Relaxed structures from a DFT study of a free-standing 0.87 nm diameter [110] nanowire of Ni (Fm-3m); 14 atoms per repeat

They can include metastable forms, forms that only their symmetry keeps from distorting, and reference structures, such as a clean host or a free molecule. Many lattices were held, and may come from another functional.

A wire (14 Ni atoms, net moment 9.6 μB), relaxed in PBEsol:
14
Lattice="2.4478 0 0 0 18.3 0 0 -9.15 15.8483" pbc="T F F"
Ni 1.224 4.573 4.937
Ni 0 2.528 5.007
Ni 0 6.625 5.024
Ni 1.224 3.177 6.935
Ni 0 5.274 6.935
Ni 1.224 7.391 6.93
Ni 0 1.143 6.967
Ni 1.224 1.759 8.918
Ni 0 3.876 8.913
Ni 1.224 5.973 8.914
Ni 0 8.007 8.881
Ni 0 2.525 10.824
Ni 0 6.622 10.842
Ni 1.224 4.577 10.911
